Sr2TiSnO6 [Fm-3m], keeping the Sr2ZrSnO6 lattice / DFT-r2SCAN / calculated lowest direct bandgap 3.100 eV
CdSc2Se4, sheet / DFT-HSE06 / calculated lowest direct bandgap 2.198 eV
SrZrO2Br2 [P4mm] / PBE0@PBE / calculated lowest direct bandgap 4.779 eV
Ag2TaNbO6 [R3], -3% biaxial strain in the (0001) plane / DFT-PBEsol / calculated lowest direct bandgap 1.452 eV